Formula & Space group & Case & Functional & Remark & Result \\
\hline
In4Al5Sb9 & I-4m2 & (332) surface & r2SCAN+rVV10 & - & valence band maximum below the vacuum level 4.9 eV \\
YHf$_{2}$Re$_{6}$ & Cmcm & (311) surface plane & r²SCAN & - & E$_{surf}$ 2.9 J/m² \\
TlSr$_{2}$MoReTcO$_{12}$ & C2/c & - & r²SCAN & - & volume per atom 16 Å³/atom \\
Li2LaGdNb20O32 & P1 & - & r²SCAN & the magnetic order is undecided & maximum local magnetic moment 6.83 Bohr magnetons; magnetisation μ$_{0M}$ 0.11 T; energy of the lowest non-ferromagnetic order relative to the ferromagnetic state 0.0 meV per magnetic atom \\
KSrPtIrO$_{6}$ & P2$_{1}$/m & - & r²SCAN & - & bulk modulus 51 GPa \\
Sn$_{2}$SbAs & R-3m & - & r2SCAN+rVV10 & - & heat of formation 0.0 eV atom⁻¹ \\
La6MgO4(PO4)4 & P-1 & - & HSE & - & volume per atom 14 Å³/atom \\
Ti$_{3}$W$_{2}$N$_{6}$ & R-3m & (0001) surface plane & r²SCAN & - & E$_{surf}$ 0.1 J/m² \\